The Sr_{As} defect in α-As2Se3 (on the 4e site with 3 Se neighbours at a mean 2.42 Å, in the growth that favours it most, with chemical potentials relative to the elements of -4.79 eV for Sr and -0.34 eV for As) was studied in r2SCAN+rVV10 with HSE06 band edges (remark: not checked against measurements), where its formation energy E_f of the defect with charge +3 for a Fermi level at the top of the valence band equals 0.52 eV, its formation energy E_f of the defect with charge +1 for a Fermi level at the top of the valence band equals 0.63 eV, its formation energy E_f of the defect with charge 0 for a Fermi level at the top of the valence band equals 1.61 eV, its formation energy E_f of the defect with charge -1 for a Fermi level at the top of the valence band equals 2.21 eV and its defect formation energy at mid-gap equals 1.21 eV.
Within r2SCAN, the Ir_{Al} defect in α-AlF3 (remark: this charge state isn't settled) is found to have a d_min(Ir–F), q = -1 of 2.04 Å, an Ir displacement from the ideal lattice site, charge state -1 of 0.00 Å, a d_min(Ir–F), q = -2 of 2.01 Å, an Ir displacement from the ideal lattice site, charge state -2 of 0.32 Å, a d_min(Ir–F), q = -4 of 2.00 Å and an Ir displacement from the ideal lattice site, charge state -4 of 0.45 Å.